## CoNiRh14 (space group Amm2)
r2SCAN meta-GGA results
density of states at the Fermi energy: 1.23 per eV per atom

## Cs2NpV3F12 (space group C2/m)
r2SCAN+U results
density of states at the Fermi energy: 0.41 per eV per atom

## CaMgAu (space group I4/mmm)
r2SCAN meta-GGA results
density of states at the Fermi energy: 0.49 per eV per atom

## La2TiIr3Si4 (space group P-4m2)
r2SCAN meta-GGA results
density of states at the Fermi energy: 0.68 per eV per atom